Computed values

* zinc-blende CdS (F-43m), Mn on Cd's site: DD-RSH-CAM shortest Mn–S bond length, q = 0 2.49 Å, Δr(Mn) from the lattice site, q = 0 0.02 Å